Calculated properties

Q: What does PBEsol give for Y$_{2}$PdAs$_{2}$ (space group P6$_{3}$mc)?
A: The lattice constant a is 4.246 Å, the lattice constant c is 13.55 Å, the density is 6.812 g/cm³, the mean distance to the nearest neighbour is 2.728 Å and the shortest distance between two atoms is 2.493 Å.

Task: estimate the r2SCAN result for the (100) facet of IrPdGe$_{2}$ (space group Pmn2$_{1}$) (5.4 Å slab).
Answer: mean distance to the nearest neighbour 2.436 Å, distance between the film's outermost nuclei 3.593 Å and shortest distance between two atoms 2.400 Å

Task: estimate the r2SCAN result for the (11$\bar{2}$0) facet of BaHfAs$_{2}$ (space group P6$_{3}$/mmc) (4.0 Å slab).
Answer: surface energy 0.6 J/m2

Task: estimate the r2SCAN result for ScTi$_{3}$Co$_{16}$Au$_{4}$ (space group P$\bar{4}$3m) (remark: doubtful).
Answer: density 10.33 g/cm³, mean distance to the nearest neighbour 2.493 Å, lattice constant a 6.756 Å, mean distance from Ti to its 16 nearest neighbours 2.822 Å and mean distance from Sc to its 16 nearest neighbours 2.860 Å

Q: What does r2SCAN-L give for W$_{2}$Mo$_{3}$Se$_{10}$ (space group Cm) (remark: doubtful: it includes the strain energy of another functional's geometry)?
A: The energy of formation is -0.7 eV/atom.

Q: What does HISS give for Cs2OsO2Cl4 (space group I4/mmm)?
A: The mean electron mass is 4.82 m_e.

Q: What does r2SCAN give for a substitutional Fe impurity at the Pd site (next to 4 Mn and 8 Pt) in MnPt$_{4}$Pd$_{3}$ (space group C2/m) (1 in every 12 substituted)?
A: The density of states within about 0.4 eV of the Fermi level is 0.973 states/eV per atom, the spin polarisation near the Fermi level is 6.39 %, the net spin moment of the cell is 26.1 μB and the largest spin moment on one atom is 4.115 μB.

Q: What does HSE03 give for the (100) facet of MgZn$_{2}$SSe$_{2}$ (space group I$\bar{4}$m2) (7.9 Å slab) (remark: doubtful: it includes the strain energy of another functional's geometry)?
A: The surface energy is 0.4 J/m2.

Task: estimate the r2SCAN result for Hf substituting for Ta in TaVMo6 (space group P4/mmm) (1 in 4).
Answer: substitution energy 0.4 eV

Task: estimate the r2SCAN result for a substitutional Si impurity at the In site (site 2 of 2) in Ti$_{12}$AgIn$_{3}$ (space group P4/mmm) (1 in every 6 substituted).
Answer: lattice constant a 4.121 Å, lattice constant c 16.34 Å, mean distance from the doped site to its 12 nearest neighbours 2.822 Å and change in volume per atom -1.870 %

Task: estimate the PET-OMat-S (machine-learned potential) result for W$_{3}$MoCr$_{2}$ (space group P4/mmm).
Answer: elastic constant C44 105.5 GPa, Poisson's ratio (Hill average) 0.303, longitudinal speed of sound in a polycrystal 5.492 km/s, transverse speed of sound in a polycrystal 2.921 km/s and elastic Debye temperature 397.5 K

Q: What does r2SCAN+rVV10 give for K2FeO6I (space group Fm-3m) (remark: not the ground state)?
A: The theoretical widest gap near the Fermi level is 0.631 eV and the theoretical gap between filled and empty levels is 0.631 eV.

Q: What does PBEsol give for the (001) facet of Mg$_{5}$Ga$_{2}$ (space group C2/c) (9.1 Å slab)?
A: The density of states within about 0.2 eV of the Fermi level is 0.376 states/eV per atom.

Task: estimate the HSE06 result for CdHgZnS3 (space group Pmm2).
Answer: theoretical widest gap near the Fermi level 1.698 eV and theoretical gap between filled and empty levels 1.698 eV

Q: What does vdW-DF3-opt2 give for a neutral Sc vacancy defect (13-fold site) in Sc$_{8}$Se (space group P$\bar{6}$2m) (calculated in a cell of 27 atoms)?
A: The density of states within about 0.4 eV of the Fermi level is 1.325 states/eV per atom.

Task: estimate the optB88-vdW result for a (010) film of Nb$_{3}$WMo$_{2}$ (~8 Å thick ({100} of the parent tetragonal lattice)).
Answer: theoretical band gap 0.0 eV

Task: estimate the r2SCAN result for La$_{2}$Pd$_{4}$Ge$_{3}$As (space group P4mm).
Answer: density of states within about 0.4 eV of the Fermi level 0.479 states/eV per atom

Task: estimate the PET-OMat-S (machine-learned potential) result for Hf$_{2}$Ta$_{3}$VC$_{6}$ (space group C2/m).
Answer: shear modulus (Hill average) 179.7 GPa, Young's modulus (Hill average) 440.4 GPa, Poisson's ratio (Hill average) 0.225, longitudinal speed of sound in a polycrystal 6.366 km/s, transverse speed of sound in a polycrystal 3.791 km/s and elastic Debye temperature 556.5 K

Q: What does vdW-DF3-opt2 give for the (110) facet of La$_{4}$GeP$_{2}$ (space group Cmcm) (8.1 Å slab)?
A: The theoretical band gap is 0.0 eV.

Task: estimate the r2SCAN result for FeCo2NiSe6 (space group R3).
Answer: density of states within about 0.4 eV of the Fermi level 0.543 states/eV per atom

Task: estimate the PBEsol result for Ag$_{6}$AsPS$_{6}$ (space group R3).
Answer: mean electron mass 0.45 m_e

Task: estimate the r2SCAN+rVV10 result for a neutral Hf vacancy in HfMn4Ga (space group F-43m) (24-atom cell).
Answer: density of states within about 0.4 eV of the Fermi level 1.120 states/eV per atom, spin polarisation near the Fermi level 0.41 %, net spin moment of the cell 35.04 μB and largest spin moment on one atom 2.844 μB

Task: estimate the HSE12 result for a neutral Ru vacancy in Sr2TiRuO6 (space group Fm-3m) (40-atom cell).
Answer: net spin moment of the cell 8 μB and largest spin moment on one atom 1.837 μB

Q: What does optB88-vdW give for N substituting for S (site 2 of 4) in TaNbW2S8 (space group P-6m2) (1 in 24)?
A: The density of states within about 0.4 eV of the Fermi level is 0.400 states/eV per atom.